According to r2SCAN, V<sub>3</sub>Sn [Pm-3n] has a highest magnetic moment on any atom of 1.51 μ_B, a magnetization of 0.00 T, a magnitude of the spin polarisation P at the Fermi energy of 0.00 % and an energetic preference for ferromagnetism over the lowest-lying alternative ordering of -56 meV per magnetic atom. According to r2SCAN, KLiTl3Lu3Cd3ZnMn2S13 [P3m1] has a ΔE<sub>f</sub> of -1.32 eV atom⁻¹. According to r2SCAN, Ta<sub>3</sub>Pt<sub>4</sub>C [P4mm] has a crystal density of 18.54 g cm⁻³, an energy relative to the most stable decomposition products of 65 meV/atom, a cohesive energy of 7.49 eV atom⁻¹ and a density of states at the Fermi energy of 0.36 per eV per atom. At the r2SCAN+rVV10 level, SnSiF [P-3] shows an average volume per atom of 21.9 Å^3/atom. At the r2SCAN+rVV10 level, ZrVTe<sub>4</sub> [I4/mmm] shows an average volume per atom of 26.5 Å^3/atom. At the r2SCAN level, Ba3NiPd5 [Cm] shows a magnetization M of 0.00 μB per atom. At the r2SCAN level, Ba<sub>3</sub>WInP<sub>4</sub> [P2<sub>1</sub>/c] shows an average volume per atom of 33.0 Å^3/atom. At the r2SCAN level, Ca<sub>5</sub>Cr<sub>3</sub>O<sub>13</sub> [P6<sub>3</sub>/m] shows a crystal density of 3.32 g cm⁻³, an energy relative to the most stable decomposition products of 32 meV/atom, a cohesive energy of 5.43 eV atom⁻¹ and a density of states at the Fermi energy of 0.49 per eV per atom. According to r2SCAN, the (010) surface of GaAsSe [Pm] has a surface energy per unit area of 0.74 J/m^2. According to r2SCAN+rVV10, Cu<sub>3</sub>Pd(P<sub>2</sub>O<sub>7</sub>)<sub>2</sub> [P1] (remark: the magnetic order is undecided) has a highest magnetic moment on any atom of 0.73 μ_B, a magnetization of 0.05 T and an energetic preference for ferromagnetism over the lowest-lying alternative ordering of -16 meV per magnetic atom. At the r2SCAN level, K<sub>2</sub>RhO<sub>3</sub> [Immm] shows a highest magnetic moment on any atom of 0.82 μ_B, a magnetization of 0.00 T, a magnitude of the spin polarisation P at the Fermi energy of 0.00 % and an energetic preference for ferromagnetism over the lowest-lying alternative ordering of -4 meV per magnetic atom. According to r2SCAN, Ti<sub>4</sub>Si [P4/nmm] (remark: the magnetic order is undecided) has a magnetization M of 0.10 μB per atom. According to r2SCAN+rVV10, KYSe<sub>2</sub> [R-3m] has a bulk modulus B of 42 GPa. At the r2SCAN+U level, CuNiCoFeO<sub>4</sub> [Pm] shows an average volume per atom of 11.0 Å^3/atom. According to r2SCAN+DMFT at 600 K with a fixed double counting, paramagnetic, Ta<sub>6</sub>Co<sub>6</sub>Si [R-3m] has a DMFT bandgap E<sub>g</sub> in the PM phase of 0.0 eV, a maximum root-mean-square z component of the instantaneous local moment in DMFT of 1.51 μ_B and a largest long-lived local moment of the paramagnet along a single axis from dynamical mean-field theory of 0.60 μ_B. At the r2SCAN level, Si<sub>2</sub>B<sub>2</sub>O<sub>7</sub> [C2/m] shows a ΔE<sub>f</sub> of -2.50 eV atom⁻¹.